Simulation summary

Within RPBE//rev-vdW-DF2, the surface reaction between MoCl5* and SiH3* giving MoCl4* and SiH3Cl* on molybdenum (321) (remark: this method puts whole depositions too far uphill) is found to have a ΔE of reaction with adsorbates at infinite separation of 0.56 eV.
Within PBE0-D3(BJ)/SMD//B3LYP-D4, the aqueous cleavage of the Ge-O bond of GeH(GeH3)2-OH (a cluster model of germanium) by HF with H3O⁺ (3 further explicit waters, etchant at 1 mol/L, its parts already together, associative path) (remark: this method missed its lab check; no saddle was found, so a constrained structure stands in for it) is found to have a ΔG_TS2 relative to the free reactants (Ge-O breaking, T = 25 °C) of 15.4 kJ mol⁻¹.
Within PBEsol, wurtzite-type Al0.75Sc0.25N with boron substituted on 12.5% of the cation sites (zero stress, one Al30Sc12B6N48 special quasirandom structure (SQS)) (remark: not checked against measurements) is found to have an a lattice parameter of 3.204 Å and a c-axis lattice constant of 4.843 Å.
Within PBE0-D3(BJ)//ωB97X-D3(BJ), the gas-phase dissociative ionization e⁻ + Si(SiCl3)Cl → SiCl⁺ + SiCl3 + 2 e⁻ (remark: not checked against measurements) is found to have a thermodynamic threshold (T = 0 K) of 9.93 eV.
Within r2SCAN+rVV10, polar orthorhombic (Pca21) HfO2 with Sr on 3.12% of the cation sites and compensating vacancies on 1.56% of the O sites ((111) film at +2% biaxial strain, one quasi-random Hf31SrO63 cell, uniform polarization reversal with the polar and spacer layers swapping roles) (remark: not checked against measurements; another path to the same state is lower) is found to have a ferroelectric switching barrier of 68.6 meV per formula unit.
Within transition-state theory on optB88-vdW//r2SCAN+rVV10, the reaction phenol → C6H5O* + H* (by C-H scission) on bare Cu(111) slab (cell footprint 0.88 nm², gas pressure set to 10 Pa) (remark: r2SCAN+rVV10 missed its lab check on sticking probabilities; with estimated vibrations) is found to have a log10 of the first-order rate constant for reaction of the adsorbed species, in s⁻¹, at 250 °C of -1.3.
the gas-phase reaction WCl5(SH) → WCl5 + SH was studied in ωB97M-V//PBE0-D3(BJ) (remark: not checked against measurements; spin-orbit coupling is treated only roughly), where its bond dissociation energy at 298 K (as an enthalpy) equals 113.4 kJ mol⁻¹, its Gibbs energy change on reaction at 298 K and 1 bar equals 67 kJ mol⁻¹, its Gibbs energy change on reaction at 500 K and 1 bar equals 36 kJ mol⁻¹ and its Gibbs energy change on reaction at 700 K and 1 bar equals 6 kJ mol⁻¹.
P on Ga's site in zinc-blende GaAs (F-43m) (charge +2, no free-carrier scattering) was studied in r2SCAN + T-matrix and Boltzmann transport (remark: this method missed its lab check on dopants that give free carriers; the defect's scattering is probably a little low), where its critical defect density nc for a 10% loss of lattice thermal conductivity (LTC) at 300 K equals 2.8e+19 cm⁻³ and its critical defect density nc for a 50% loss of lattice thermal conductivity (LTC) at 300 K equals 5.8e+20 cm⁻³.
the electron-induced heterolytic cleavage GaClBr → GaBr⁺ + Cl⁻ in the gas phase was studied in CCSD(T)//ωB97X-D3(BJ) (remark: not checked against measurements), where its thermodynamic threshold (T = 0 K) equals 8.12 eV.
Within RPBE//rev-vdW-DF2, CH3NH* dissociation into CH3* and NH* on Co(0001) (remark: not checked against measurements) is found to have a ΔE of reaction with adsorbates at infinite separation of -0.32 eV.
Within HSE06 on r2SCAN geometries, ZnO (P63mc) with F on 2.78% of the O sites (1.2×10²¹ cm⁻³) (periodic array of neutral dopants, at the undoped r2SCAN lattice, no spin-orbit coupling) (remark: not checked against measurements) is found to have a free-electron density normalized to the dopant density (n/N_dop) of 1 and a theoretical undoped band-gap energy Eg0 of 2.514 eV.
Within r2SCAN+rVV10, a shorted capacitor of polar (Pca21) Hf0.5Zr0.5O2 (001) between Mo(110) electrodes (8 cation planes thick, ordered alloy, bcc Mo strained to fit the film, abrupt single-domain model, polarization counted from cubic fluorite, with 1/2 H added for each outermost cation at its top interface, at the top electrode) (remark: this method missed its lab check; includes any change in the interface's bonding) is found to have a Φn(P away from electrode) − Φn(P toward electrode) of -0.26 eV, an n-type SBH difference between polarization states (away from minus toward the electrode, scaled to large film thickness) of -0.25 eV and a λ_eff of -0.020 Å.
Within PBEsol ΔSCF on r2SCAN+rVV10 geometries, a Si atom (in SiH3; bonded to 3 H, and to 2 Hf of the surface) of reacted Si2H6 (split into SiH3 (on O) and SiH3 (on Hf)) on bare monoclinic-phase HfO2 (-111) substrate (adsorbed at an areal density of 0.76/nm²) (remark: its lab check passed, but had no case like this; other products may be lower) is found to have a binding energy Eb of the silicon 2p3/2 level with respect to the vacuum level of the surface without adsorbates (calibrated to one measured line) of 104.57 eV.
Within PBE0-D3(BJ)/SMD//B3LYP-D4, Si–O bond scission in aqueous SiF3-OSiH3, a molecular model of SiO2, by H2O with the aid of H3PO4 (extra explicit waters: 3, etchant: 1 M, mechanism: associative) (remark: this method missed its lab check) is found to have a product-complex free energy at 25 °C, referenced to the free reactants of 28.2 kJ mol⁻¹.
A surface O atom (bonded to H and 3 Ti; donating an H bond to O, donating an H bond to S; 0.1 Å below the adsorbate-free surface's top heavy atom) beside reacted MeSO3H (split into CH3O3S (with no bond to the surface) and H (on O)) on TiN(111) with a mixed O/OH termination (O:OH = 2:1) filling all sites of the next N layer (adsorbed at an areal density of 1.08/nm²) was studied in r2SCAN ΔSCF on r2SCAN+rVV10 geometries (remark: its lab check passed, but had no case like this; an idealized termination; other products may be lower), where its O 1s core-level binding energy (CLBE, Fermi-level reference, aligned to one measured peak) equals 531.43 eV.
the aqueous equilibrium [Pd(OH)2(H2O)4]²⁺ ⇌ [Pd(OH)3(H2O)3]⁺ + H⁺ was studied in PBE0-D3(BJ)/SMD//B3LYP-D4 with no outer waters and a literature proton hydration energy (remark: the same calculation in ωB97M-V/SMD missed its lab check; the method's mean absolute error on like measurements is 4.1 log units), where its acid dissociation constant (pKa) at 25 °C equals -7.6.
the reaction Mo(NH2)(Cp)* → Mo(NH2)* + (Cp)* on Mo/N-terminated β-Mo2N(001) was studied in RPBE//rev-vdW-DF2 (remark: this method puts whole depositions too far uphill), where its ΔE of reaction with adsorbates at infinite separation equals 1.29 eV.
C on O's site next to a vacancy of O in HfZrO4 (Pc) (polar orthorhombic phase, Hf and Zr in alternate (001) planes, charge +1, spin 1/2, on the O site with 2 Hf and 2 Zr at a mean 2.19 Å and the O site with 2 Hf and 2 Zr at a mean 2.19 Å, about C1 symmetry, nucleus: C with 2 Hf at 2.15 to 2.19 Å and 2 Zr at 2.32 to 2.45 Å, part of the defect and with the most spin) was studied in PBEsol on HSE06 geometries (remark: this charge is never the stable one), where its A_iso(¹³C) equals 38.7 MHz, its axial component b of the carbon-13 hyperfine tensor (A∥ = a + 2b) equals 51.4 MHz and its integrated spin magnetization in the atom's Voronoi volume equals 0.627 electrons.
Zn on B's site in cubic BAs (F-43m) (charge -1, no free-carrier scattering, 1e20 defects/cm³) was studied in HSE06 (partly with r2SCAN force constants) + T-matrix and Boltzmann transport (remark: the same calculation in r2SCAN missed its lab check on dopants that give free carriers), where its avg. phonon-defect scattering rate (ΔM only, f = 1.5 THz) equals 0.13 ns⁻¹, its avg. phonon-defect scattering rate (ΔM only, f = 2 THz) equals 0.46 ns⁻¹, its avg. phonon-defect scattering rate (ΔM only, f = 3 THz) equals 3.8 ns⁻¹, its avg. phonon-defect scattering rate (ΔM only, f = 4 THz) equals 28 ns⁻¹, its avg. phonon-defect scattering rate (ΔM only, f = 6 THz) equals 22 ns⁻¹ and its avg. phonon-defect scattering rate (ΔM only, f = 8 THz) equals 11 ns⁻¹.
the reaction CH2CHCHCH2* + O* → CH2CHCCH2* + OH* on the Ru(10-15) surface was studied in harmonic transition-state theory on rev-vdW-DF2 (remark: this method missed its lab check on barriers), where its common logarithm of the rate constant of the forward reaction in s⁻¹ per site, at 200 °C and unit coverages equals -6.9, its common logarithm of the rate constant of the forward reaction in s⁻¹ per site, at 300 °C and unit coverages equals -3.5, its common logarithm of the rate constant of the forward reaction in s⁻¹ per site, at 400 °C and unit coverages equals -1.0 and its log₁₀(k_−1/s⁻¹), reverse step, per site with θ = 1 for each reacting adsorbate, T = 300 °C equals 1.9.
Within PBE0-D3(BJ)//ωB97X-D3(BJ), the dissociation of an isolated TeHF molecule into TeH and F⁻ upon capture of a free electron (remark: not checked against measurements) is found to have a thermodynamic threshold (T = 0 K) of 0.06 eV.
Within scalar-relativistic r2SCAN, an isolated pair of neutral Be and W atoms (lowest electronic state found, relative to the separate atoms) (remark: not checked against measurements) is found to have an interatomic potential at 0.15 Å of 8738.7 eV, an interatomic potential at 0.2 Å of 4815.7 eV, an interatomic potential at 0.25 Å of 2922.5 eV, an interatomic potential at 0.3 Å of 1906.6 eV, an interatomic potential at 0.35 Å of 1299.5 eV and an interatomic potential at 0.4 Å of 908.8 eV.
Within r2SCAN+rVV10, H2O/porous graphene (one molecule, free-standing sheet, fused two-ring C10 unit removed, 8 rim atoms with one H each) (at the penetration transition state) is found to have a maximum guest harmonic frequency in the rigid-sheet approximation of 3885 1/cm, a guest harmonic frequency ω (mode 2 in descending order, sheet held rigid) of 3774 1/cm, a 3rd highest harmonic wavenumber of the guest with the sheet frozen of 1601 1/cm, a harmonic wavenumber of guest mode 4 in descending order of frequency (sheet held fixed) of 307 1/cm, a harmonic wavenumber of guest mode 5 in descending order of frequency (sheet held fixed) of 211 1/cm and a harmonic wavenumber of guest mode 6 in descending order of frequency (sheet held fixed) of 184 1/cm.
Within PBEsol on HSE06 geometries, an oxygen vacancy in rutile titanium(IV) oxide (charge state +1, total spin 1/2, point group approx. Cs) (remark: the defect's images may have set the spin's place; its structure isn't quite that of the measured centre) is found to have an integrated spin density summed over all O sites of 0.04 electrons and an integrated spin density summed over all Ti sites of 0.96 electrons.
a self-trapped-hole peroxide center with net charge +2 in amorphous In-Ga mixed oxide ([In]:[Ga] = 2:1) (Fermi level at the conduction band minimum, against the perfect film) was studied in HISS (remark: a learned potential made the glass; not checked against measurements, and a related check on crystals missed), where its standard deviation over sites at the top of the valence band of the formation energy (charge +2) equals 0.22 eV.
HF-assisted hydrolysis of the Si–N bond in the silicon nitride cluster model Si(NHSiH3)3-NH2 in aqueous solution (associative alternative to the lowest reaction path identified, at 1 M etchant with 3 more explicit waters) was studied in PBE0-D3(BJ)/SMD//B3LYP-D4 (remark: this method missed its lab check; ωB97M-V's Si-N barriers are far below those from measured etch rates), where its overall free-energy barrier ΔG‡ (25 °C, largest climb from the reactants or any earlier minimum) equals 81.2 kJ mol⁻¹.
An O atom (in a molecule with no bond to the surface; bonded to H and C; accepting an H bond from O, donating an H bond to O) of intact adsorbed EtOH on trimethylsilylated α-cristobalite SiO2(101) (2.4 OSiMe3/nm², 2.4 OH/nm²) (adsorbed at an areal density of 0.61/nm²) was studied in r2SCAN ΔSCF on r2SCAN+rVV10 geometries (remark: not checked against measurements; one of several forms of this termination), where its core-level O 1s binding-energy shift (relative to O bonded to H and C in gaseous EtOH) equals -1.22 eV, its initial-state part of the O 1s shift (relative to O bonded to H and C in gaseous EtOH) equals 0.20 eV and its final-state (screening) part of the O 1s shift (relative to O bonded to H and C in gaseous EtOH) equals -1.42 eV.
Within r2SCAN, an In atom (bonded to 6 O at 2.04 to 2.39 Å) in amorphous In-Zn oxide (In:Zn = 5:1) (defect-free, quenched sample 1) (remark: such values missed their lab check, which had only other elements; a learned potential made the glass; the sign means little, as η is near 1) is found to have a C_Q (e²qQ/h) of ¹¹⁵In of -227 MHz and a η (EFG) of 0.92.
Within RPBE on r2SCAN geometries, tin impurity atoms dissolved in titanium trialuminide (I4/mmm, No. 139) (rich limits from the elemental reference phases or the onset of spontaneous vacancy formation, neglecting secondary compound phases) (remark: the same calculation in r2SCAN missed its lab check; this route is in doubt) is found to have a Q (V_Al mechanism, equilibrium, Ti-rich, from the most stable site) of 2.36 eV and an activation energy for Al-vacancy-mediated diffusion at equilibrium under Al-rich conditions, referenced to the most stable site of 2.88 eV.
the gas-phase reaction RuCp(allyl)(CO) + NH3 → RuCp(NH2)(CO) + propene was studied in transition-state theory on PBE0-D3(BJ) (remark: not checked against measurements; the saddle lies below the separated products; the barrier from the reactants' complex may be much higher), where its log10 of the pseudo-first-order rate coefficient (s⁻¹) at 200 °C under 100 Pa of the co-reactant equals -7.7, its log10 of the pseudo-first-order rate coefficient (s⁻¹) at 300 °C under 100 Pa of the co-reactant equals -5.9 and its log10 of the pseudo-first-order rate coefficient (s⁻¹) at 400 °C under 100 Pa of the co-reactant equals -4.7.
Within r2SCAN ΔSCF, a metal with a share of the trapped electrons at interstitial H (charge -1; with two electrons trapped on metals) in amorphous In-Ga-Zn-O (In:Ga:Zn = 1:3:2) (remark: not checked against measurements; a learned potential made the glass; some sites include a lasting rearrangement of the glass; most sites are probably less stable than at charge +1) is found to have a dispersion (1 s.d.) of gallium 2p core-level shifts among the 15 such sites occupied by gallium of 0.28 eV and a dispersion (1 s.d.) of zinc 2p core-level shifts among the 4 such sites occupied by zinc of 0.27 eV.
Within r2SCAN+rVV10, NH3 adsorbed on Si(110), with one H on each top Si atom (coverage 0.80 per nm², intact) is found to have a distortion energy of the surface on adsorption of 0.01 eV, an adsorbate strain energy (distortion/interaction analysis) of 0.00 eV, an interaction energy of adsorbate and substrate frozen in their adsorbed geometries of -0.17 eV, a nonlocal dispersion component of E_ads of -0.08 eV, a zero-point vibrational energy difference upon adsorption of 0.03 eV and a highest harmonic wavenumber of the adsorbate of 3587 1/cm.